Computed values

r2SCAN meta-GGA predicts that W substituting for Ta in TaNb2N3 [Amm2] (20% W) has a density of states within about 0.4 eV of the Fermi energy of 0.078 states/eV per atom. DFT (PBEsol) gives an InVC2(11-20) slab [R3m] (film thickness 5.1 Å) an average distance from each atom to its closest neighbor of 1.907 Å, a slab thickness between the outermost nuclei of 3.632 Å and a smallest interatomic separation of 1.771 Å. MS2 predicts that an isolated sheet of HfZrSn2Se8 (remark: doubtful: it includes the strain energy of another functional's geometry) has a ΔHf of -0.8 eV per atom. DFT (PBE) predicts that a Na2Te(010) slab [Pnma] (film thickness 9.6 Å) has an electron affinity of 2.6 eV. PBE0@PBE predicts that CsRbBi2F8 [P2/m] (remark: doubtful: the k-points may have missed a band edge, or a crossing of bands) has a theoretical bandgap energy of 6.9 eV. r2SCAN meta-GGA gives Sn5Ge3 [P-43m] a density of states within about 0.4 eV of the Fermi energy of 0.068 states/eV per atom. r2SCAN meta-GGA predicts that a neutral Li interstitial in GeC3 [P-4m2] (32-atom cell, C-rich) (remark: doubtful: it includes the strain energy of another functional's geometry) has a ΔEf of 3.9 eV. DFT (PBE) predicts that a Te dopant on a Cl site (site 2 of 2) in CsRbO6Cl2 [R3m] (substitution level 1/6) (remark: doubtful) has a c of 18.23 Å.